{"compound": "Cs2Bi2NpS6", "space_group": "C2/m", "method": "HSE06", "computed band-gap energy [eV]": 2.31}
{"compound": "GdNi(SO4)(OH)3", "space_group": "Pnma", "method": "HSE06", "computed band-gap energy [eV]": 5.64}
{"compound": "RbTbSeS", "space_group": "R3m", "method": "HSE06", "remark": "4f levels left out", "computed band-gap energy [eV]": 2.82}
{"compound": "orthorhombic Ga₃Pt₅Sr", "space_group": "Cmcm", "method": "r2SCAN", "computed band-gap energy [eV]": 0.00}
{"compound": "triclinic C₁₃H₁₆F₃NO", "space_group": "P1̄", "method": "HSE06", "computed band-gap energy [eV]": 4.95}
{"compound": "TiSnF6", "space_group": "Fm-3m", "method": "HSE06", "computed band-gap energy [eV]": 3.92}
{"compound": "bikitaite (LiAlSi₂O₆·H₂O)", "space_group": "P1", "method": "GW (G0W0@r²SCAN)", "computed band-gap energy [eV]": 8.80}
{"compound": "rhombohedral SnBi₂BaS₆", "space_group": "R3", "method": "HSE06", "computed band-gap energy [eV]": 1.44}
{"compound": "tetragonal Cu₃TmBa₂O₆", "space_group": "P4/mmm", "method": "HSE06", "remark": "4f levels left out", "computed band-gap energy [eV]": 2.43}
{"compound": "trigonal Ga₂K₂As₂O₇", "space_group": "P3̄m1", "method": "r2SCAN", "computed band-gap energy [eV]": 4.62}
{"compound": "triclinic NbHo₃O₇", "space_group": "P1̄", "method": "HSE06", "remark": "4f levels left out", "computed band-gap energy [eV]": 4.43}
{"compound": "Ho(SeO3)F", "space_group": "P21/c", "method": "HSE06", "remark": "4f levels left out", "computed band-gap energy [eV]": 5.86}
{"compound": "rhombohedral Au₂PtNi", "space_group": "R3m", "method": "HSE06", "computed band-gap energy [eV]": 0.00}
{"compound": "V3FeRu4", "space_group": "R-3m", "method": "r2SCAN", "computed band-gap energy [eV]": 0.00}
{"compound": "trigonal Sn₆Ag₃Li₁₇", "space_group": "P31m", "method": "r2SCAN", "computed band-gap energy [eV]": 0.00}
{"compound": "hexagonal Mg₁₉Ba₅Si₁₂", "space_group": "P6̄2m", "method": "HSE06", "computed band-gap energy [eV]": 0.00}